Formula  Symmetry  Theory  Remark  Directional harmonic mean hole mass ⟨1/mh*⟩⁻¹ [m0]
Au2Al2Se3S  P1  mBEEF  -  0.427
Cd2GaBiO6  R3  DFT-r2SCAN  -  2.104
K3NaSe2  P-4m2  DFT-PBEsol  doubtful: two programs disagree under PBEsol  2.954
MgCd3S2Te2  Cm  DFT-PBEsol  doubtful  0.245